Q: What does r²SCAN+U give for Sr2FeRuO6 [C2/m]?
A: The phonon free energy at 50 K is 58 meV atom⁻¹, the phonon free energy at 100 K is 56 meV atom⁻¹, the phonon free energy at 200 K is 45 meV atom⁻¹, the phonon free energy at 298 K is 26 meV atom⁻¹, the phonon free energy at 600 K is -70 meV atom⁻¹ and the phonon free energy at 1000 K is -254 meV atom⁻¹.

Q: What does r2SCAN give for CuTiO3 [P-1, No. 2]?
A: The phonon free energy at 50 K is 68 meV atom⁻¹, the phonon free energy at 100 K is 67 meV atom⁻¹, the phonon free energy at 200 K is 59 meV atom⁻¹, the phonon free energy at 298 K is 44 meV atom⁻¹, the phonon free energy at 600 K is -38 meV atom⁻¹ and the phonon free energy at 1000 K is -202 meV atom⁻¹.

Task: estimate the r²SCAN+U result for NaVF4 [P21/c, No. 14].
Answer: phonon free energy at 50 K 52 meV atom⁻¹, phonon free energy at 100 K 50 meV atom⁻¹, phonon free energy at 200 K 38 meV atom⁻¹, phonon free energy at 298 K 18 meV atom⁻¹, phonon free energy at 600 K -84 meV atom⁻¹ and phonon free energy at 1000 K -276 meV atom⁻¹

Q: What does r2SCAN give for orthorhombic Sr2Ge [Pnma, No. 62]?
A: The phonon free energy at 50 K is 18 meV atom⁻¹, the phonon free energy at 100 K is 11 meV atom⁻¹, the phonon free energy at 200 K is -18 meV atom⁻¹, the phonon free energy at 298 K is -59 meV atom⁻¹, the phonon free energy at 600 K is -229 meV atom⁻¹ and the phonon free energy at 1000 K is -514 meV atom⁻¹.

Task: estimate the r2SCAN result for DyAsO4 [I41/amd, No. 141].
Answer: phonon free energy at 50 K 72 meV atom⁻¹, phonon free energy at 100 K 71 meV atom⁻¹, phonon free energy at 200 K 61 meV atom⁻¹, phonon free energy at 298 K 45 meV atom⁻¹, phonon free energy at 600 K -42 meV atom⁻¹ and phonon free energy at 1000 K -210 meV atom⁻¹

Task: estimate the r²SCAN+rVV10 result for Ba4SnSb4 [P42/nmc, No. 137].
Answer: phonon free energy at 50 K 14 meV atom⁻¹, phonon free energy at 100 K 5 meV atom⁻¹, phonon free energy at 200 K -29 meV atom⁻¹, phonon free energy at 298 K -74 meV atom⁻¹, phonon free energy at 600 K -259 meV atom⁻¹ and phonon free energy at 1000 K -564 meV atom⁻¹

Q: What does r²SCAN+rVV10 give for Zn3Al2Te6 [R3, No. 146]?
A: The phonon free energy at 50 K is 26 meV atom⁻¹, the phonon free energy at 100 K is 20 meV atom⁻¹, the phonon free energy at 200 K is -4 meV atom⁻¹, the phonon free energy at 298 K is -40 meV atom⁻¹, the phonon free energy at 600 K is -192 meV atom⁻¹ and the phonon free energy at 1000 K is -453 meV atom⁻¹.

Q: What does r2SCAN give for Na4MgGe2Se6 [C2, No. 5]?
A: The phonon free energy at 50 K is 26 meV atom⁻¹, the phonon free energy at 100 K is 21 meV atom⁻¹, the phonon free energy at 200 K is -1 meV atom⁻¹, the phonon free energy at 298 K is -35 meV atom⁻¹, the phonon free energy at 600 K is -182 meV atom⁻¹ and the phonon free energy at 1000 K is -436 meV atom⁻¹.

Task: estimate the r2SCAN result for C16 Zr2Ni.
Answer: phonon free energy at 50 K 26 meV atom⁻¹, phonon free energy at 100 K 22 meV atom⁻¹, phonon free energy at 200 K 1 meV atom⁻¹, phonon free energy at 298 K -31 meV atom⁻¹, phonon free energy at 600 K -174 meV atom⁻¹ and phonon free energy at 1000 K -422 meV atom⁻¹

Q: What does r²SCAN+U give for NiV2O6 [C2/m, No. 12]?
A: The phonon free energy at 50 K is 75 meV atom⁻¹, the phonon free energy at 100 K is 74 meV atom⁻¹, the phonon free energy at 200 K is 66 meV atom⁻¹, the phonon free energy at 298 K is 51 meV atom⁻¹, the phonon free energy at 600 K is -29 meV atom⁻¹ and the phonon free energy at 1000 K is -189 meV atom⁻¹.

Task: estimate the r²SCAN+U+rVV10 result for NiSb2F12 [P-1].
Answer: phonon free energy at 50 K 58 meV atom⁻¹, phonon free energy at 100 K 56 meV atom⁻¹, phonon free energy at 200 K 44 meV atom⁻¹, phonon free energy at 298 K 24 meV atom⁻¹, phonon free energy at 600 K -75 meV atom⁻¹ and phonon free energy at 1000 K -263 meV atom⁻¹

Task: estimate the r2SCAN result for Zn2AlO2N [Cmc21, No. 36].
Answer: phonon free energy at 50 K 73 meV atom⁻¹, phonon free energy at 100 K 71 meV atom⁻¹, phonon free energy at 200 K 63 meV atom⁻¹, phonon free energy at 298 K 48 meV atom⁻¹, phonon free energy at 600 K -33 meV atom⁻¹ and phonon free energy at 1000 K -194 meV atom⁻¹

Q: What does r²SCAN+U give for Ba2CoNbO6 [I4/mmm]?
A: The phonon free energy at 50 K is 55 meV atom⁻¹, the phonon free energy at 100 K is 53 meV atom⁻¹, the phonon free energy at 200 K is 42 meV atom⁻¹, the phonon free energy at 298 K is 22 meV atom⁻¹, the phonon free energy at 600 K is -76 meV atom⁻¹ and the phonon free energy at 1000 K is -264 meV atom⁻¹.

Task: estimate the r²SCAN+rVV10 result for nevskite (BiSe) [P-3m1, No. 164].
Answer: phonon free energy at 50 K 16 meV atom⁻¹, phonon free energy at 100 K 7 meV atom⁻¹, phonon free energy at 200 K -25 meV atom⁻¹, phonon free energy at 298 K -69 meV atom⁻¹, phonon free energy at 600 K -248 meV atom⁻¹ and phonon free energy at 1000 K -545 meV atom⁻¹

Q: What does r2SCAN give for Li2O2 [P-6m2, No. 187]?
A: The phonon free energy at 50 K is 75 meV atom⁻¹, the phonon free energy at 100 K is 74 meV atom⁻¹, the phonon free energy at 200 K is 68 meV atom⁻¹, the phonon free energy at 298 K is 56 meV atom⁻¹, the phonon free energy at 600 K is -17 meV atom⁻¹ and the phonon free energy at 1000 K is -167 meV atom⁻¹.

Q: What does r²SCAN+rVV10 give for BaYTe2F [P4/mmm]?
A: The phonon free energy at 50 K is 22 meV atom⁻¹, the phonon free energy at 100 K is 14 meV atom⁻¹, the phonon free energy at 200 K is -15 meV atom⁻¹, the phonon free energy at 298 K is -55 meV atom⁻¹, the phonon free energy at 600 K is -223 meV atom⁻¹ and the phonon free energy at 1000 K is -505 meV atom⁻¹.

Q: What does r²SCAN+U+rVV10 give for FeCl3 [P312, No. 149]?
A: The phonon free energy at 50 K is 34 meV atom⁻¹, the phonon free energy at 100 K is 31 meV atom⁻¹, the phonon free energy at 200 K is 13 meV atom⁻¹, the phonon free energy at 298 K is -15 meV atom⁻¹, the phonon free energy at 600 K is -143 meV atom⁻¹ and the phonon free energy at 1000 K is -373 meV atom⁻¹.

Task: estimate the r²SCAN+U result for Fe2TeO6 [P42/mnm, No. 136].
Answer: phonon free energy at 50 K 73 meV atom⁻¹, phonon free energy at 100 K 72 meV atom⁻¹, phonon free energy at 200 K 65 meV atom⁻¹, phonon free energy at 298 K 52 meV atom⁻¹, phonon free energy at 600 K -24 meV atom⁻¹ and phonon free energy at 1000 K -180 meV atom⁻¹

Task: estimate the r2SCAN result for SmPd2Ge2 [I4/mmm, No. 139].
Answer: phonon free energy at 50 K 24 meV atom⁻¹, phonon free energy at 100 K 18 meV atom⁻¹, phonon free energy at 200 K -6 meV atom⁻¹, phonon free energy at 298 K -42 meV atom⁻¹, phonon free energy at 600 K -195 meV atom⁻¹ and phonon free energy at 1000 K -457 meV atom⁻¹

Task: estimate the r2SCAN result for Cu2Al6O5(BO3)4 [Cm, No. 8].
Answer: phonon free energy at 50 K 103 meV atom⁻¹, phonon free energy at 100 K 102 meV atom⁻¹, phonon free energy at 200 K 97 meV atom⁻¹, phonon free energy at 298 K 87 meV atom⁻¹, phonon free energy at 600 K 27 meV atom⁻¹ and phonon free energy at 1000 K -103 meV atom⁻¹

Q: What does r2SCAN give for LiNdGeO4 [Pbcn, No. 60]?
A: The phonon free energy at 50 K is 69 meV atom⁻¹, the phonon free energy at 100 K is 68 meV atom⁻¹, the phonon free energy at 200 K is 60 meV atom⁻¹, the phonon free energy at 298 K is 44 meV atom⁻¹, the phonon free energy at 600 K is -39 meV atom⁻¹ and the phonon free energy at 1000 K is -204 meV atom⁻¹.

Q: What does r2SCAN give for SrTiGeO5 [P21/c, No. 14]?
A: The phonon free energy at 50 K is 69 meV atom⁻¹, the phonon free energy at 100 K is 67 meV atom⁻¹, the phonon free energy at 200 K is 59 meV atom⁻¹, the phonon free energy at 298 K is 42 meV atom⁻¹, the phonon free energy at 600 K is -42 meV atom⁻¹ and the phonon free energy at 1000 K is -210 meV atom⁻¹.

Task: estimate the r2SCAN result for NiCr5S8 [P2/m].
Answer: phonon free energy at 50 K 44 meV atom⁻¹, phonon free energy at 100 K 43 meV atom⁻¹, phonon free energy at 200 K 31 meV atom⁻¹, phonon free energy at 298 K 10 meV atom⁻¹, phonon free energy at 600 K -95 meV atom⁻¹ and phonon free energy at 1000 K -293 meV atom⁻¹

Task: estimate the r2SCAN result for Ba2Ti4O9F2 [C2/m].
Answer: phonon free energy at 50 K 63 meV atom⁻¹, phonon free energy at 100 K 61 meV atom⁻¹, phonon free energy at 200 K 52 meV atom⁻¹, phonon free energy at 298 K 35 meV atom⁻¹, phonon free energy at 600 K -55 meV atom⁻¹ and phonon free energy at 1000 K -229 meV atom⁻¹

Q: What does r2SCAN give for TaMn2B4 [Immm, No. 71]?
A: The phonon free energy at 50 K is 84 meV atom⁻¹, the phonon free energy at 100 K is 83 meV atom⁻¹, the phonon free energy at 200 K is 78 meV atom⁻¹, the phonon free energy at 298 K is 66 meV atom⁻¹, the phonon free energy at 600 K is -1 meV atom⁻¹ and the phonon free energy at 1000 K is -143 meV atom⁻¹.

Task: estimate the r2SCAN result for ZrRuIrGa [F-43m, No. 216].
Answer: phonon free energy at 50 K 31 meV atom⁻¹, phonon free energy at 100 K 28 meV atom⁻¹, phonon free energy at 200 K 11 meV atom⁻¹, phonon free energy at 298 K -17 meV atom⁻¹, phonon free energy at 600 K -147 meV atom⁻¹ and phonon free energy at 1000 K -378 meV atom⁻¹

Task: estimate the r²SCAN+rVV10 result for H9Si3N [P-1, No. 2].
Answer: phonon free energy at 50 K 176 meV atom⁻¹, phonon free energy at 100 K 175 meV atom⁻¹, phonon free energy at 200 K 168 meV atom⁻¹, phonon free energy at 298 K 157 meV atom⁻¹, phonon free energy at 600 K 102 meV atom⁻¹ and phonon free energy at 1000 K -10 meV atom⁻¹

Task: estimate the r2SCAN result for AgS2O6F2 [P21/c, No. 14].
Answer: phonon free energy at 50 K 86 meV atom⁻¹, phonon free energy at 100 K 83 meV atom⁻¹, phonon free energy at 200 K 69 meV atom⁻¹, phonon free energy at 298 K 49 meV atom⁻¹, phonon free energy at 600 K -46 meV atom⁻¹ and phonon free energy at 1000 K -222 meV atom⁻¹

Task: estimate the r2SCAN result for CaCuF4 [I4/mcm].
Answer: phonon free energy at 50 K 50 meV atom⁻¹, phonon free energy at 100 K 48 meV atom⁻¹, phonon free energy at 200 K 36 meV atom⁻¹, phonon free energy at 298 K 16 meV atom⁻¹, phonon free energy at 600 K -86 meV atom⁻¹ and phonon free energy at 1000 K -279 meV atom⁻¹

Task: estimate the r2SCAN result for Sr2GaNbO6 [I4/m, No. 87].
Answer: phonon free energy at 50 K 59 meV atom⁻¹, phonon free energy at 100 K 58 meV atom⁻¹, phonon free energy at 200 K 47 meV atom⁻¹, phonon free energy at 298 K 28 meV atom⁻¹, phonon free energy at 600 K -67 meV atom⁻¹ and phonon free energy at 1000 K -249 meV atom⁻¹

Task: estimate the r²SCAN+rVV10 result for C6ON2S4F [Cmc21, No. 36].
Answer: phonon free energy at 50 K 111 meV atom⁻¹, phonon free energy at 100 K 109 meV atom⁻¹, phonon free energy at 200 K 101 meV atom⁻¹, phonon free energy at 298 K 86 meV atom⁻¹, phonon free energy at 600 K 15 meV atom⁻¹ and phonon free energy at 1000 K -128 meV atom⁻¹

Q: What does r²SCAN+rVV10 give for TlNbOBr4 [C2, No. 5]?
A: The phonon free energy at 50 K is 28 meV atom⁻¹, the phonon free energy at 100 K is 20 meV atom⁻¹, the phonon free energy at 200 K is -8 meV atom⁻¹, the phonon free energy at 298 K is -47 meV atom⁻¹, the phonon free energy at 600 K is -208 meV atom⁻¹ and the phonon free energy at 1000 K is -480 meV atom⁻¹.